Simulation summary

Compound  Space group  Functional  Result
UPbTlBr6  P-31c  r2SCAN+U  absolute value of the nuclear quadrupole coupling constant of bromine 85.0 MHz; highest ν_NQR(Br) 44.1 MHz
KNiOs2O8  C2/m  r2SCAN+U  absolute value of the nuclear quadrupole coupling constant of nickel 30.8 MHz; highest ν_NQR(Ni) 15.4 MHz
Rh5Ru4V4  I4/m  r²SCAN  absolute value of the nuclear quadrupole coupling constant of ruthenium 23.0 MHz; highest ν_NQR(Ru) 6.14 MHz
CeCu3Cr4O12  Im-3  r2SCAN+U  absolute value of the nuclear quadrupole coupling constant of chromium 8.70 MHz; highest ν_NQR(Cr) 4.36 MHz; main component Vzz of the EFG tensor at O -7.60 ×10²¹ V/m²; oxygen electric field gradient (EFG) asymmetry parameter 0.82; absolute value of the nuclear quadrupole coupling constant of oxygen 4.71 MHz; highest ν_NQR(O) 1.28 MHz
C4H14Br2N2NiO6  P2_1/c  r2SCAN+U+rVV10  absolute value of the nuclear quadrupole coupling constant of nickel 7.64 MHz; highest ν_NQR(Ni) 4.04 MHz; main component Vzz of the EFG tensor at Br -4.86 ×10²¹ V/m²; bromine electric field gradient (EFG) asymmetry parameter 0.96; absolute value of the nuclear quadrupole coupling constant of bromine 36.3 MHz; highest ν_NQR(Br) 20.8 MHz
TaNb6Sb  Amm2  r²SCAN  absolute value of the nuclear quadrupole coupling constant of antimony 89.0 MHz; highest ν_NQR(Sb) 26.3 MHz
Zn9CuMn2  P-1  r²SCAN  absolute value of the nuclear quadrupole coupling constant of copper 12.1 MHz; highest ν_NQR(Cu) 6.14 MHz
AlPdTm  Pnma  r²SCAN  absolute value of the nuclear quadrupole coupling constant of aluminum 4.36 MHz; highest ν_NQR(Al) 1.18 MHz